Ti2CuAl (space group Pmmm) (+3% biaxial strain in the (001) plane) was studied in PET-OMat-S (machine-learned potential), where its volume equals 16 Å³/atom.
WPd2Au (space group No. 166) was studied in hybrid DFT (HSE06), where its volume equals 16 Å³/atom.